Computed values

CoSbS₄ (C2/m, no. 12), lattice fixed to that of CoAsS₄; HSEsol; calculated E_gap: 0.87 eV
rock-salt MgSe (Fm-3m); r²SCAN+D3(BJ); total (electronic + ionic) dielectric constant: 15.7
GaAl4N5 (Imm2); r²SCAN+D3(BJ)-ATM (remark: doubtful); directionally averaged hole effective mass (harmonic mean): 0.892 m0
SnGe₇Si₄ (P3m1, no. 156); GFN1-xTB (tight binding); calculated E_gap: 0.00 eV
Y₂SrF₈ (C2/m, no. 12); HSE; calculated smallest direct gap: 9.466 eV
elpasolite AlNaRb₂F₆ (Fm-3m, no. 225); HSE06@PBE; calculated smallest direct gap: 9.489 eV
LaMg (P4/nmm, no. 129); revTPSS; ΔEf: -0.02 eV per atom; vs measured: LaMg (β-brass type, Pm-3m): formation enthalpy = -24.3 kJ/mol (292 K)
B₄PAs₂Sb (Pmm2, no. 25), (100) biaxial strain, ε = +1%; PET-OMat-S (machine-learned potential); average lattice thermal conductivity at 300 K: 165.8 W m⁻¹ K⁻¹; average lattice thermal conductivity of the isotopically pure crystal at 300 K: 190.6 W m⁻¹ K⁻¹
elemental silicon-III; GFN1-xTB (tight binding) (remark: without LO-TO splitting); ω_max(Γ): 387 cm-1; vs measured: Si (diamond, Fd-3m): highest zone-centre phonon = 15.56 THz (Raman spectroscopy)
In₂Mg (Cmmm, no. 65); r²SCAN; electronic density of states near the Fermi level (within about 0.2 eV): 0.380 states/eV per atom; polarization-averaged intraband plasma energy: 8.185 eV; (ρλ)_avg over directions: 9.960 10⁻¹⁶ Ω m²
Si₂Al₃ (R-3m, no. 166), lattice fixed to that of Ga₂Al₃; HISS; calculated E_gap: 0.00 eV
In₅AlP₄Bi₂ (P3m1, no. 156); r²SCAN; mass density: 5.533 g/cc; mean nearest-neighbour distance: 2.591 angstrom; lattice parameter a: 4.298 angstrom; unit cell dimension c: 21.44 angstrom; average nearest-neighbor distance at the 4-coordinate Bi site: 2.826 angstrom
Al₃In₂As₅ (I-4m2, no. 119); r²SCAN (remark: without LO-TO splitting); ω_max(Γ): 375 cm-1
MgHg4S4Se (R3m); r²SCAN; V/N: 26.1 Å³ per atom
CoAg2Cu (P4/mmm); GGA-PBEsol; electronic density of states near the Fermi level (within about 0.2 eV): 0.890 states/eV per atom; average Fermi velocity: 3.204 10⁵ m/s; spin polarization around the Fermi energy: -66.38 %; modulus of rigidity (Hill average): 48.64 GPa; Young's modulus E in the Hill approximation: 131.5 GPa; elastic stiffness coefficient c11: 235.9 GPa
NbV₃Ta₂ (R-3m, no. 166); GGA-PBEsol; basal-plane ρλ: 12.06 10⁻¹⁶ Ω m²; out-of-plane (c-axis) ρλ product: 9.082 10⁻¹⁶ Ω m²; Poisson's ratio from the Hill-averaged bulk and shear moduli: 0.373; aggregate compressional wave velocity VP: 5.097 km/s; polycrystalline transverse sound velocity: 2.297 km/s; ΘD (elastic): 309.5 K